Computed values

Ir₂TaZr [No. 123] by PET-OMAD-S (machine-learned potential) -> single-crystal elastic constant C44 76.62 GPa, νH 0.348, longitudinal sound velocity vl (polycrystalline) 4.396 km/s, aggregate shear-wave velocity VS 2.121 km/s, Debye temperature ΘD from the average sound velocity 279.5 K
LiNbO3-type O₃TiZn by optPBE-vdW -> single-crystal elastic constant C44 58.13 GPa, νH 0.322, longitudinal sound velocity vl (polycrystalline) 7.169 km/s, aggregate shear-wave velocity VS 3.675 km/s, Debye temperature ΘD from the average sound velocity 556.5 K
Ag₂AlS₄Tl [No. 82] by MACE-MPA-0+D3(BJ) (machine-learned potential) -> single-crystal elastic constant C44 20.35 GPa, νH 0.400, longitudinal sound velocity vl (polycrystalline) 3.759 km/s, aggregate shear-wave velocity VS 1.532 km/s, Debye temperature ΘD from the average sound velocity 181.8 K
YNb2B6 [P6/mmm] by PET-OMat-S (machine-learned potential) -> single-crystal elastic constant C44 224.8 GPa, νH 0.155, longitudinal sound velocity vl (polycrystalline) 8.957 km/s, aggregate shear-wave velocity VS 5.722 km/s, Debye temperature ΘD from the average sound velocity 867.3 K